Computed values

r2SCAN run on ZnTe (F4̄3m, No. 216), in tension along [100], other stresses relaxed finished: min. phonon freq. (25% tensile strain, small-supercell q-points, excl. Γ acoustic modes, imaginary if < 0) = 1.16 THz, min. phonon freq. (27.5% tensile strain, small-supercell q-points, excl. Γ acoustic modes, imaginary if < 0) = 0.84 THz
r2SCAN run on RuSi (Pm3̄m, No. 221), in shear on (112) along [11-1], other stresses relaxed (remark: past the first instability in r2SCAN) finished: minimum phonon frequency over q-points commensurate with a small supercell at a shear strain of 14% (excluding acoustic modes at Γ, imaginary given as negative) = -2.44 THz, minimum phonon frequency over q-points commensurate with a small supercell at a shear strain of 21% (excluding acoustic modes at Γ, imaginary given as negative) = -4.03 THz
r2SCAN run on PtAl2 (Fm-3m), fluorite-type structure, in shear on (111) along [-1-12], other stresses relaxed finished: minimum phonon frequency over q-points commensurate with a small supercell at a shear strain of 7% (excluding acoustic modes at Γ, imaginary given as negative) = 1.26 THz, minimum phonon frequency over q-points commensurate with a small supercell at a shear strain of 8.8% (excluding acoustic modes at Γ, imaginary given as negative) = 0.43 THz
r2SCAN run on NbSi₂ (P6₂22, No. 180), C40 structure, in shear on (11-20) along [0001], other stresses relaxed (remark: past the first instability in r2SCAN) finished: min. optical phonon freq. (Γ point, 21% shear strain, imaginary if < 0) = 2.46 THz